First-principles data

Hf₅Zn (P-62m, #189) | r2SCAN meta-GGA | E_f: 0.0 eV/atom
YLuAl₆ (P-6m2, #187) | r2SCAN+SOC | E_f: -0.5 eV/atom
Ti₂InS (R3m, #160) | AM05 (remark: doubtful: it includes the strain energy of another functional's geometry) | E_f: -0.8 eV/atom
MgSc2In (Fm-3m) | HSE06 hybrid DFT | E_f: -0.3 eV/atom